Calculated properties

HSE06 run on InVO4 (space group Cmcm) finished: computed max. energy gap near E_F = 4.833 eV, computed energy of the lowest unoccupied state relative to the highest occupied state = 4.833 eV
LDA run on wolframite-type ScTaO4 (space group P2/c), Mo substituting for Ta, 1 in 4 finished: computed max. energy gap near E_F = 2.601 eV, computed energy of the lowest unoccupied state relative to the highest occupied state = 0.000 eV
HSE06 run on Mg2SeTe (space group P4/mmm), Sb substituting for Se, 12.5% Sb finished: computed max. energy gap near E_F = 0.479 eV, computed energy of the lowest unoccupied state relative to the highest occupied state = 0.000 eV
HSE06 run on stannite-type Cu₂ZnGeSe₄, Al at the Ge position, 1-in-4 replacement (remark: doubtful) finished: computed max. energy gap near E_F = 0.885 eV [measured: undoped Cu2ZnGeSe4 (phase not stated): band gap = 1.6 eV (direct)]
HSE06 run on Al₆BAs₇ (space group R3m), Zn at the Al position (site 2 of 6), 1-in-24 replacement (remark: doubtful: a missing or small moment may come from starting with too little spin, or none) finished: computed max. energy gap near E_F = 0.912 eV, computed energy of the lowest unoccupied state relative to the highest occupied state = 0.000 eV, net spin magnetisation per cell = 0.000 μ_B, maximum atom-resolved spin moment = 0.000 μ_B
HSE06 run on Cu₂ZnGeTe₄ (space group I4̄), Mn at the Zn position, 1-in-4 replacement finished: computed max. energy gap near E_F = 0.660 eV, computed energy of the lowest unoccupied state relative to the highest occupied state = 0.660 eV, net spin magnetisation per cell = 5 μ_B, maximum atom-resolved spin moment = 4.575 μ_B
evGW0@r²SCAN run on Tl2HgSe2 (space group P21/c), neutral Se vacancy, 30-atom cell finished: computed max. energy gap near E_F = 1.416 eV, computed energy of the lowest unoccupied state relative to the highest occupied state = 1.416 eV
HISS run on 4H-SiC, W at the Si position (site 1 of 2), 1-in-16 replacement finished: computed max. energy gap near E_F = 1.310 eV, computed energy of the lowest unoccupied state relative to the highest occupied state = 1.305 eV, net spin magnetisation per cell = 2 μ_B, maximum atom-resolved spin moment = 0.983 μ_B [measured: undoped SiC (4H, P63mc): band gap = 3.26 eV (below 5 K)]